Relaxed structures from a DFT study of these cases, among others:
- the reaction 1/2 O2(g) → O(surface) on initially bare Al(111), after adsorbing 1.2 O per nm²
- the reaction O(g) → O(surface) on initially bare Al(111), after adsorbing 1.2 O per nm²
- the reaction H2O(g) → O(surface) + H2(g) on initially bare Al(111), after adsorbing 1.2 O per nm²
- the removal of one surface atom as Al(g) on initially bare Al(111), after adsorbing 1.2 O per nm²
- the removal of one surface atom as AlO(g) on initially bare Al(111), after adsorbing 1.2 O per nm²
- the removal of one surface atom as Al(g) on bare Al(111)
- the reaction 1/2 O2(g) → O(surface) on initially bare Al(111), after adsorbing 3.6 O per nm²
- the reaction O(g) → O(surface) on initially bare Al(111), after adsorbing 3.6 O per nm²

They can include metastable forms and reference structures, such as a clean host or a free molecule. Learned potentials proposed many of the starting structures, and made any amorphous part.

The surface at one coverage (Al60O), relaxed in r2SCAN+rVV10 with the first 24 atoms held:
61
Lattice="9.7696 0 0 -4.8848 8.4608 0 0 0 29" pbc="T T F"
Al 3.256 0 2
Al 8.141 0 2
Al 0.814 1.41 2
Al 5.699 1.41 2
Al -1.628 2.82 2
Al 3.256 2.82 2
Al 0.814 4.23 2
Al 5.699 4.23 2
Al -1.628 5.641 2
Al 3.256 5.641 2
Al -4.071 7.051 2
Al 0.814 7.051 2
Al 1.628 0 4.303
Al 6.513 0 4.303
Al -0.814 1.41 4.303
Al 4.071 1.41 4.303
Al 1.628 2.82 4.303
Al 6.513 2.82 4.303
Al -0.814 4.23 4.303
Al 4.071 4.23 4.303
Al -3.256 5.641 4.303
Al 1.628 5.641 4.303
Al -0.814 7.051 4.303
Al 4.071 7.051 4.303
Al 2.437 1.406 6.623
Al 7.329 1.404 6.612
Al -0.001 2.813 6.623
Al 4.881 2.818 6.627
Al 2.441 4.228 6.622
Al 7.323 4.231 6.62
Al 0 5.636 6.627
Al 4.881 5.645 6.623
Al -2.448 7.049 6.612
Al 2.448 7.049 6.623
Al 0.003 8.457 6.62
Al 4.884 8.459 6.613
Al 8.14 0.007 8.93
Al 0.809 1.402 8.93
Al 5.707 1.398 8.933
Al 8.134 2.805 8.931
Al 5.696 4.228 8.939
Al -1.643 5.642 8.933
Al 0.813 7.046 8.939
Al -4.064 7.054 8.929
Al -1.638 8.447 8.931
Al 3.258 2.809 8.952
Al 0.804 4.226 8.953
Al 3.26 5.647 8.957
Al 4.096 1.358 11.24
Al -0.873 4.226 11.24
Al 4.098 7.101 11.246
Al 1.64 0.007 11.302
Al -0.816 1.425 11.302
Al 1.6 2.771 11.32
Al 6.497 2.811 11.298
Al 4.121 4.238 11.326
Al 1.607 5.688 11.326
Al 6.496 5.653 11.301
Al -0.817 7.033 11.297
Al 1.645 8.454 11.301
O 2.439 4.226 12.073

The surface at one coverage (Al60O3), relaxed in r2SCAN+rVV10 with the first 24 atoms held:
63
Lattice="9.7696 0 0 -4.8848 8.4608 0 0 0 29" pbc="T T F"
Al 3.256 0 2
Al 8.141 0 2
Al 0.814 1.41 2
Al 5.699 1.41 2
Al -1.628 2.82 2
Al 3.256 2.82 2
Al 0.814 4.23 2
Al 5.699 4.23 2
Al -1.628 5.641 2
Al 3.256 5.641 2
Al -4.071 7.051 2
Al 0.814 7.051 2
Al 1.628 0 4.303
Al 6.513 0 4.303
Al -0.814 1.41 4.303
Al 4.071 1.41 4.303
Al 1.628 2.82 4.303
Al 6.513 2.82 4.303
Al -0.814 4.23 4.303
Al 4.071 4.23 4.303
Al -3.256 5.641 4.303
Al 1.628 5.641 4.303
Al -0.814 7.051 4.303
Al 4.071 7.051 4.303
Al 9.757 0.005 6.615
Al 2.438 1.4 6.616
Al 7.329 1.412 6.614
Al 0 2.823 6.608
Al 4.896 2.811 6.615
Al -2.439 4.231 6.608
Al 2.438 4.226 6.615
Al -0.005 5.632 6.626
Al 4.878 5.632 6.616
Al -2.443 7.044 6.615
Al 2.438 7.053 6.631
Al 0.004 8.458 6.63
Al 8.135 0.015 8.947
Al 0.806 1.409 8.905
Al 5.714 1.412 8.947
Al -1.623 2.83 8.907
Al 3.261 2.804 8.913
Al 0.82 4.221 8.942
Al 5.701 4.223 8.905
Al -1.639 5.641 8.941
Al 3.248 5.626 8.948
Al 5.681 7.046 8.913
Al -1.637 8.446 8.947
Al 0.812 7.048 8.957
Al -0.79 1.48 11.249
Al 1.66 2.763 11.244
Al 6.558 2.878 11.248
Al 6.445 5.641 11.243
Al 1.552 0.003 11.25
Al 4.061 1.447 11.282
Al -0.836 4.198 11.279
Al 4.108 4.168 11.252
Al 4.103 7.063 11.283
Al 6.581 0.122 11.418
Al 1.694 5.523 11.412
Al -0.952 7.051 11.411
O 4.879 0.006 12.057
O -0.006 5.635 12.055
O 2.446 7.05 12.058

The surface at one coverage (Al60O4), relaxed in r2SCAN+rVV10 with the first 24 atoms held:
64
Lattice="9.7696 0 0 -4.8848 8.4608 0 0 0 29" pbc="T T F"
Al 3.256 0 2
Al 8.141 0 2
Al 0.814 1.41 2
Al 5.699 1.41 2
Al -1.628 2.82 2
Al 3.256 2.82 2
Al 0.814 4.23 2
Al 5.699 4.23 2
Al -1.628 5.641 2
Al 3.256 5.641 2
Al -4.071 7.051 2
Al 0.814 7.051 2
Al 1.628 0 4.303
Al 6.513 0 4.303
Al -0.814 1.41 4.303
Al 4.071 1.41 4.303
Al 1.628 2.82 4.303
Al 6.513 2.82 4.303
Al -0.814 4.23 4.303
Al 4.071 4.23 4.303
Al -3.256 5.641 4.303
Al 1.628 5.641 4.303
Al -0.814 7.051 4.303
Al 4.071 7.051 4.303
Al 4.88 0.004 6.606
Al 2.456 1.405 6.607
Al 7.329 1.411 6.606
Al -0.003 2.814 6.609
Al 4.89 2.824 6.613
Al 2.432 4.223 6.612
Al 7.317 4.226 6.637
Al -0.014 5.643 6.633
Al 4.889 5.635 6.621
Al -2.444 7.05 6.642
Al 2.425 7.054 6.613
Al 4.889 8.447 6.62
Al 3.274 0.006 8.939
Al 0.823 1.411 8.898
Al 5.704 1.407 8.895
Al -1.618 2.809 8.933
Al 3.255 2.813 8.893
Al 0.795 4.21 8.934
Al 3.238 5.636 8.906
Al 0.796 7.07 8.936
Al 3.247 8.458 8.897
Al 5.686 4.223 8.971
Al -1.644 5.64 8.97
Al 5.691 7.048 8.975
Al 6.55 0.043 11.239
Al 1.667 0.07 11.248
Al -0.748 1.316 11.246
Al 4.141 1.499 11.249
Al 6.541 2.747 11.243
Al 1.676 2.772 11.241
Al 1.603 5.65 11.213
Al 3.98 4.217 11.266
Al 3.979 7.055 11.275
Al -0.735 4.081 11.419
Al -0.733 7.196 11.42
Al 6.503 5.638 11.47
O -0.025 5.636 12.046
O 7.337 4.173 12.083
O 4.825 5.635 12.09
O -2.429 7.1 12.086

The surface at one coverage (Al60O6), relaxed in r2SCAN+rVV10 with the first 24 atoms held:
66
Lattice="9.7696 0 0 -4.8848 8.4608 0 0 0 29" pbc="T T F"
Al 3.256 0 2
Al 8.141 0 2
Al 0.814 1.41 2
Al 5.699 1.41 2
Al -1.628 2.82 2
Al 3.256 2.82 2
Al 0.814 4.23 2
Al 5.699 4.23 2
Al -1.628 5.641 2
Al 3.256 5.641 2
Al -4.071 7.051 2
Al 0.814 7.051 2
Al 1.628 0 4.303
Al 6.513 0 4.303
Al -0.814 1.41 4.303
Al 4.071 1.41 4.303
Al 1.628 2.82 4.303
Al 6.513 2.82 4.303
Al -0.814 4.23 4.303
Al 4.071 4.23 4.303
Al -3.256 5.641 4.303
Al 1.628 5.641 4.303
Al -0.814 7.051 4.303
Al 4.071 7.051 4.303
Al 4.883 -0.001 6.619
Al 2.429 1.406 6.63
Al 7.325 1.401 6.639
Al -0.01 2.817 6.646
Al 4.881 2.815 6.627
Al 2.433 4.229 6.608
Al 7.328 4.217 6.634
Al 0.001 5.637 6.6
Al 4.893 5.628 6.614
Al -2.43 7.045 6.612
Al 2.448 7.053 6.601
Al 4.879 8.46 6.616
Al 3.236 2.829 8.937
Al 0.795 4.239 8.931
Al 5.699 4.217 8.939
Al -1.61 5.628 8.915
Al 3.252 5.643 8.879
Al 0.812 7.035 8.872
Al -4.058 7.056 8.901
Al 3.256 8.441 8.946
Al -1.65 8.457 8.923
Al 0.79 1.397 8.963
Al 5.681 1.407 8.959
Al 8.124 2.806 8.984
Al 4.04 4.27 11.23
Al -3.201 5.646 11.182
Al 4.126 6.941 11.248
Al -0.726 7.067 11.191
Al 1.614 8.394 11.205
Al 4.059 1.35 11.299
Al 1.645 2.907 11.312
Al 1.705 5.695 11.253
Al 8.958 1.368 11.443
Al -0.731 4.36 11.384
Al -3.182 8.321 11.401
Al 6.491 2.812 11.452
O 2.403 1.415 12.034
O 7.291 1.339 12.099
O -0.004 2.839 12.068
O 4.817 2.826 12.074
O -2.416 4.252 12.075
O 4.899 8.383 12.083

The surface at one coverage (Al60O9), relaxed in r2SCAN+rVV10 with the first 24 atoms held:
69
Lattice="9.7696 0 0 -4.8848 8.4608 0 0 0 29" pbc="T T F"
Al 3.256 0 2
Al 8.141 0 2
Al 0.814 1.41 2
Al 5.699 1.41 2
Al -1.628 2.82 2
Al 3.256 2.82 2
Al 0.814 4.23 2
Al 5.699 4.23 2
Al -1.628 5.641 2
Al 3.256 5.641 2
Al -4.071 7.051 2
Al 0.814 7.051 2
Al 1.628 0 4.303
Al 6.513 0 4.303
Al -0.814 1.41 4.303
Al 4.071 1.41 4.303
Al 1.628 2.82 4.303
Al 6.513 2.82 4.303
Al -0.814 4.23 4.303
Al 4.071 4.23 4.303
Al -3.256 5.641 4.303
Al 1.628 5.641 4.303
Al -0.814 7.051 4.303
Al 4.071 7.051 4.303
Al 2.436 1.403 6.609
Al 7.335 1.402 6.62
Al -0.003 2.818 6.626
Al 4.881 2.815 6.605
Al 2.431 4.233 6.62
Al 7.328 4.218 6.63
Al -0.007 5.631 6.627
Al 4.874 5.635 6.63
Al -2.452 7.034 6.625
Al 2.442 7.047 6.626
Al -0.003 8.451 6.609
Al 4.88 8.45 6.627
Al 0.814 1.402 8.934
Al 5.711 1.403 8.883
Al 3.244 2.827 8.883
Al 8.145 2.81 8.946
Al 0.804 4.233 8.945
Al 5.69 4.216 8.932
Al 3.245 5.639 8.946
Al 0.806 7.047 8.934
Al -1.643 8.436 8.889
Al 3.264 8.453 8.945
Al -1.642 5.624 8.953
Al 5.691 7.03 8.954
Al 4.063 1.397 11.12
Al 1.694 0.043 11.281
Al 6.419 0.021 11.273
Al 1.692 2.749 11.273
Al 6.42 2.773 11.274
Al 4.076 4.127 11.274
Al -0.81 7.13 11.282
Al -0.801 1.396 11.383
Al -0.825 4.219 11.383
Al 1.609 5.645 11.383
Al 6.496 5.612 11.397
Al 4.065 7.036 11.383
O 7.308 1.396 12.04
O 2.439 4.207 12.04
O 0.047 2.814 12.055
O 7.296 4.164 12.065
O 4.842 5.58 12.065
O -0.041 5.673 12.061
O -2.444 7.049 12.056
O 2.413 7.089 12.055
O -4.837 8.442 12.061

The surface at one coverage (Al60O12), relaxed in r2SCAN+rVV10 with the first 24 atoms held:
72
Lattice="9.7696 0 0 -4.8848 8.4608 0 0 0 29" pbc="T T F"
Al 3.256 0 2
Al 8.141 0 2
Al 0.814 1.41 2
Al 5.699 1.41 2
Al -1.628 2.82 2
Al 3.256 2.82 2
Al 0.814 4.23 2
Al 5.699 4.23 2
Al -1.628 5.641 2
Al 3.256 5.641 2
Al -4.071 7.051 2
Al 0.814 7.051 2
Al 1.628 0 4.303
Al 6.513 0 4.303
Al -0.814 1.41 4.303
Al 4.071 1.41 4.303
Al 1.628 2.82 4.303
Al 6.513 2.82 4.303
Al -0.814 4.23 4.303
Al 4.071 4.23 4.303
Al -3.256 5.641 4.303
Al 1.628 5.641 4.303
Al -0.814 7.051 4.303
Al 4.071 7.051 4.303
Al 2.436 1.401 6.624
Al 7.321 1.401 6.624
Al -0.006 2.811 6.624
Al 4.879 2.811 6.624
Al 2.436 4.221 6.624
Al 7.321 4.221 6.624
Al -0.006 5.632 6.624
Al 4.879 5.632 6.624
Al -2.448 7.042 6.624
Al 2.437 7.042 6.624
Al -0.006 8.452 6.624
Al 4.879 8.452 6.624
Al 0.806 1.398 8.934
Al 5.691 1.398 8.934
Al 3.248 2.808 8.934
Al 8.133 2.808 8.935
Al 0.806 4.218 8.934
Al 5.69 4.219 8.934
Al -1.637 5.629 8.934
Al 3.248 5.629 8.934
Al 0.806 7.039 8.934
Al 5.69 7.039 8.934
Al -1.637 8.449 8.934
Al 3.248 8.449 8.934
Al 4.058 1.392 11.33
Al 8.943 1.392 11.33
Al 1.616 2.802 11.33
Al 6.501 2.802 11.33
Al -0.827 4.212 11.33
Al 4.058 4.212 11.33
Al 1.616 5.622 11.33
Al 6.501 5.622 11.33
Al -0.826 7.033 11.33
Al 4.058 7.033 11.33
Al -3.269 8.443 11.33
Al 1.616 8.443 11.33
O 2.43 1.392 12.049
O 7.315 1.392 12.049
O -0.012 2.802 12.049
O 4.873 2.802 12.049
O 2.43 4.212 12.049
O 7.315 4.213 12.049
O -0.012 5.623 12.049
O 4.873 5.623 12.049
O -2.455 7.033 12.049
O 2.43 7.033 12.049
O -0.012 8.443 12.049
O 4.873 8.443 12.049

The surface at one coverage (Al60O18), relaxed in r2SCAN+rVV10 with the first 24 atoms held:
78
Lattice="9.7696 0 0 -4.8848 8.4608 0 0 0 29" pbc="T T F"
Al 3.256 0 2
Al 8.141 0 2
Al 0.814 1.41 2
Al 5.699 1.41 2
Al -1.628 2.82 2
Al 3.256 2.82 2
Al 0.814 4.23 2
Al 5.699 4.23 2
Al -1.628 5.641 2
Al 3.256 5.641 2
Al -4.071 7.051 2
Al 0.814 7.051 2
Al 1.628 0 4.303
Al 6.513 0 4.303
Al -0.814 1.41 4.303
Al 4.071 1.41 4.303
Al 1.628 2.82 4.303
Al 6.513 2.82 4.303
Al -0.814 4.23 4.303
Al 4.071 4.23 4.303
Al -3.256 5.641 4.303
Al 1.628 5.641 4.303
Al -0.814 7.051 4.303
Al 4.071 7.051 4.303
Al -2.432 7.011 6.548
Al 9.749 0 6.587
Al 2.428 1.431 6.606
Al 7.347 1.423 6.597
Al -0.013 2.829 6.635
Al 4.872 2.841 6.627
Al 2.422 4.207 6.636
Al 4.878 5.599 6.576
Al 2.414 7.056 6.617
Al 0.016 8.448 6.563
Al 7.325 4.232 6.664
Al -0.014 5.651 6.663
Al 5.689 1.438 8.84
Al 5.696 7.012 8.779
Al -1.607 8.435 8.753
Al 3.256 5.564 8.892
Al 3.247 8.411 8.903
Al 0.892 1.281 8.98
Al -1.587 2.762 9.001
Al 0.833 4.189 8.96
Al 5.718 4.258 9.044
Al 3.309 2.781 9.053
Al 0.78 7.078 9.113
Al -1.649 5.7 9.175
O 3.17 8.384 10.735
O -1.483 2.696 10.835
O 0.792 4.144 10.782
O 5.88 4.274 10.89
O 0.788 7.046 10.991
O -1.57 5.607 11.068
Al 2.582 1.117 11.291
Al 5 8.246 11.427
Al 5.036 2.631 11.543
Al 2.471 3.986 11.691
Al 2.544 6.952 11.817
Al 0.106 2.705 11.894
O 4.234 1.068 12.024
Al 7.642 1.22 12.034
Al -2.286 4 11.984
Al 0.143 5.446 12.011
O -3.04 8.076 12.002
O 4.317 6.725 12.146
O 1.831 2.417 12.242
Al 5.073 5.191 12.284
Al 0.281 8.137 12.419
O -0.431 1.117 12.526
O 6.534 2.5 12.535
O 4.048 3.821 12.506
Al -2.212 6.637 12.467
O 1.91 5.452 12.55
O -0.661 4.017 12.836
O 1.935 8.313 12.884
O 6.611 5.319 13.078
O -0.617 6.832 13.118

The surface at one coverage (Al60O24), relaxed in r2SCAN+rVV10 with the first 24 atoms held:
84
Lattice="9.7696 0 0 -4.8848 8.4608 0 0 0 29" pbc="T T F"
Al 3.256 0 2
Al 8.141 0 2
Al 0.814 1.41 2
Al 5.699 1.41 2
Al -1.628 2.82 2
Al 3.256 2.82 2
Al 0.814 4.23 2
Al 5.699 4.23 2
Al -1.628 5.641 2
Al 3.256 5.641 2
Al -4.071 7.051 2
Al 0.814 7.051 2
Al 1.628 0 4.303
Al 6.513 0 4.303
Al -0.814 1.41 4.303
Al 4.071 1.41 4.303
Al 1.628 2.82 4.303
Al 6.513 2.82 4.303
Al -0.814 4.23 4.303
Al 4.071 4.23 4.303
Al -3.256 5.641 4.303
Al 1.628 5.641 4.303
Al -0.814 7.051 4.303
Al 4.071 7.051 4.303
Al 2.439 1.405 6.693
Al 7.324 1.405 6.693
Al -0.003 2.815 6.693
Al 4.882 2.815 6.693
Al 2.439 4.225 6.693
Al 7.324 4.225 6.693
Al -0.003 5.635 6.693
Al 4.882 5.635 6.693
Al -2.445 7.045 6.693
Al 2.439 7.045 6.693
Al -0.003 8.456 6.693
Al 4.882 8.456 6.693
O 2.44 1.405 8.693
O 7.325 1.405 8.693
O -0.003 2.815 8.693
O 4.882 2.815 8.693
O 2.44 4.225 8.693
O 7.325 4.225 8.694
O -0.002 5.635 8.693
O 4.882 5.635 8.693
O -2.445 7.045 8.693
O 2.44 7.045 8.693
O -0.002 8.455 8.693
O 4.882 8.456 8.693
Al 0.812 1.405 9.64
Al 5.696 1.405 9.64
Al 3.254 2.815 9.64
Al 8.139 2.815 9.64
Al 0.812 4.225 9.64
Al 5.696 4.225 9.64
Al -1.631 5.635 9.64
Al 3.254 5.635 9.64
Al 0.812 7.045 9.64
Al 5.696 7.046 9.64
Al -1.631 8.455 9.64
Al 3.254 8.455 9.64
O 4.068 1.405 10.651
O 8.953 1.405 10.651
O 1.626 2.815 10.652
O 6.51 2.815 10.651
O -0.817 4.225 10.651
O 4.068 4.225 10.651
O 1.626 5.635 10.651
O 6.511 5.635 10.651
O -0.817 7.045 10.651
O 4.068 7.045 10.651
O -3.259 8.456 10.651
O 1.626 8.456 10.651
Al 4.068 1.405 12.549
Al 8.953 1.405 12.55
Al 1.626 2.815 12.55
Al 6.51 2.815 12.549
Al -0.817 4.225 12.549
Al 4.068 4.225 12.55
Al 1.626 5.635 12.55
Al 6.51 5.635 12.549
Al -0.817 7.045 12.549
Al 4.068 7.045 12.55
Al -3.259 8.455 12.55
Al 1.626 8.455 12.549
